When one CO molecule in hydrogenated amorphous silicon nitride (SiN:H) with 20% H (modelled as Si44N62H26) (at one cell's bottleneck, in a ring of 6 Si and 6 N atoms, centred 0.84 Å from the nearest atom of the undisturbed glass, closest contact C to H 1.89 Å) is calculated with r2SCAN+rVV10 (remark: not checked against measurements; the glass is a bond-switching model; for the intact gas, which may also react with the glass), the permeation barrier (highest point on the lowest-barrier path through the glass, relative to the free gas) is 3.43 eV, the migration energy Em (deepest site to the peak of the lowest-barrier path across the glass) is 3.84 eV and the change in the permeation barrier due to zero-point motion is 0.07 eV.
When one NH3 molecule in B- and P-doped silica glass with B:P:Si = 3:2:14 (simulated as Si28B6P4O75) (at one cell's bottleneck, in a ring of 7 Si, 1 B, 1 P and 9 O atoms, centred 2.09 Å from the nearest atom of the undisturbed glass, closest contact H to O 2.24 Å) is calculated with PBE0-D3(BJ) on r2SCAN+rVV10 geometries (remark: not checked against measurements; the glass is a bond-switching model; a lower path may be missing), the permeation barrier (highest point on the lowest-barrier path through the glass, relative to the free gas) is 0.45 eV and the migration energy Em (deepest site to the peak of the lowest-barrier path across the glass) is 1.52 eV.
We ran PBE0-D3(BJ) on r2SCAN+rVV10 geometries on one Kr atom in porous OSG (SiCOH) with CH3/Si = 2/3 (Si27C18O45H54 cell) (at one cell's bottleneck, centred 2.49 Å from the nearest atom of the undisturbed glass, closest contact Kr to H 2.95 Å) (remark: not checked against measurements; the glass is a bond-switching model) and found that its permeation barrier (highest point on the lowest-barrier path through the glass, relative to the free gas) is -0.12 eV and its migration energy Em (deepest site to the peak of the lowest-barrier path across the glass) is 0.12 eV.
We ran PBE0-D3(BJ) on r2SCAN+rVV10 geometries on one HF molecule in amorphous phase of Si4O5N2 (at one cell's bottleneck, in a ring of 8 Si, 3 N and 5 O atoms, centred 1.91 Å from the nearest atom of the undisturbed glass, closest contact H to O 1.80 Å) (remark: not checked against measurements; a learned potential made the glass; for the intact gas, which may also react with the glass) and found that its permeation barrier (highest point on the lowest-barrier path through the glass, relative to the free gas) is 0.71 eV and its migration energy Em (deepest site to the peak of the lowest-barrier path across the glass) is 1.13 eV.